Calculated properties

| Crystal | Symmetry | Functional | Remark | Formation energy per atom [eV per atom] |
|---|---|---|---|---|
| La3ScS4 | Cmmm | HSE | doubtful: it includes the strain energy of another functional's geometry | -2.22 |
| TaNbPt3 | Cmcm | r2SCAN+D3(BJ) | - | -0.67 |
| Ta4CuAg3Al4 | P2/m | GGA-PBEsol | - | -0.08 |
| BaTiSe3 | P4mm | GGA-PBEsol | - | -1.46 |